{"formula": "Pd₆AgBi", "sg": "P4/mmm, No. 123", "case": "neutral interstitial Ag (Agᵢ), simulation box of 32 atoms", "xc": "HSE", "near-Fermi-level density of states (DOS, window half-width ≈ 0.4 eV) [states/eV per atom]": 0.401}